Simulation summary

[MACE-MPA-0 (machine-learned potential)] Hf4Pd2Ag5Au (I4mm): aggregate shear-wave velocity V_S = 1.539 km s⁻¹, elastic-constant Debye temperature T_D = 196.8 K